First-principles data

compound, space group, case, functional, result, measured
orthorhombic AgCoIrNi, "Pmm2, orthorhombic", at the lattice parameters of CoNiAgCu, DFT-r2SCAN, density of states within about 0.2 eV of the Fermi energy 0.948 states/eV per atom; average Fermi velocity 3.227 10⁵ m/s; near-EF spin polarization -50.59 %; largest atomic spin magnetic moment 2.078 Bohr magnetons, -
DyIrSi3, I4mm, -1% uniaxial strain along [100], DFT-PBEsol, density of states within about 0.2 eV of the Fermi energy 1.603 states/eV per atom; near-EF spin polarization -84.89 %; largest atomic spin magnetic moment 4.661 Bohr magnetons; strain energy per atom 0.817 meV/atom; uniaxial stress (tension positive) -1.613 GPa, "unstrained DyIrSi3 (I4mm): ordered moment = 8.7 μB (for Dy, average moment, incommensurate modulated structure, 161Dy Mossbauer)"
BaZnGa2Al, I-4m2, +2% uniaxial strain along [001], MS-PBEl, density of states within about 0.2 eV of the Fermi energy 0.329 states/eV per atom, -
NiAs-type NbS, "P6₃/mmc, hexagonal", "(10-10) biaxial strain, ε = +3%", DFT-PBEsol, "density of states within about 0.2 eV of the Fermi energy 0.678 states/eV per atom; average Fermi velocity 5.119 10⁵ m/s; strain energy per atom 25.21 meV/atom; average in-plane normal stress (+ tensile, − compressive) 9.027 GPa", -
monoclinic Hf₂HgPt₂Zn, "C2/m, monoclinic", "(001) biaxial strain, ε = +1.6%", DFT-r2SCAN, "density of states within about 0.2 eV of the Fermi energy 0.352 states/eV per atom; strain energy per atom 6.549 meV/atom; average in-plane normal stress (+ tensile, − compressive) 3.641 GPa", -
hexagonal Cu₅In, "P-6m2, hexagonal", -, DFT-r2SCAN, density of states within about 0.2 eV of the Fermi energy 0.262 states/eV per atom; direction-averaged Drude plasma frequency 7.237 eV; ωp (basal plane) 7.067 eV; intraband plasma frequency ωp (E ∥ c) 7.565 eV; orientationally averaged ρλ figure of merit 9.854 10⁻¹⁶ Ω m²; product of resistivity and electron mean free path in the ab plane 9.802 10⁻¹⁶ Ω m², -
TaGeSi, Cmmm, -, rev-vdW-DF2, density of states within about 0.2 eV of the Fermi energy 0.293 states/eV per atom, -
NbRuNiAl, I-4m2, -, rSCAN, density of states within about 0.2 eV of the Fermi energy 0.616 states/eV per atom; average Fermi velocity 2.429 10⁵ m/s, -